First-principles data

Calculations on a holmium atom occupying a potassium lattice site (HoK) in tetragonal K2Rb2OI2 [No. 139] with HSE06 (remark: further charges may be stable; 4f levels left out) yield a (2+/1+) double donor level above the valence band of 1.53 eV, a (2+/1+) double donor level below the conduction band of 0.91 eV, a (1+/0) donor level above the valence band of 2.02 eV and a (1+/0) donor level below the conduction band of 0.42 eV.